When NaScSe2 in R-3m is calculated with PET-OMAD-S (machine-learned potential), the mean κ_lat (T = 300 K) is 4.017 W/m·K, the phonon thermal conductivity perpendicular to the c-axis at 300 K is 4.873 W/m·K, the c-axis κ_lat at 300 K is 2.306 W/m·K and the average lattice thermal conductivity of the isotopically pure crystal at 300 K is 4.091 W/m·K.